LAK on r2SCAN geometries predicts that an O atom (bonded to 2 Ga and 2 Zn at 1.86 to 2.21 Å) in a-InGaZnO4 (cooling rate 270 K/ps) (pristine, quenched model 4) (remark: such values missed their lab check; a learned potential made the glass) has a quadrupole coupling C_Q of ¹⁷O of -3.73 MHz.